Simulation summary

OH-covered a-Ta2O5 with 4.7 OH nm⁻², reaction O-AlMe(OiPr)* + H2O → O-Al(OH)(OiPr)* + CH4 (co-reactant's ligand exchange; following O-H* + AlMe2(OiPr) → O-AlMe(OiPr)* + CH4; the grafted Al is bonded to one O and one OH of the surface), 1.27 nm² supercell / r2SCAN+rVV10 (remark: one patch of a glass that a learned potential made) / length of the new Al-O bond in the product 1.78 Å / length of the new H-O bond in the product 1.03 Å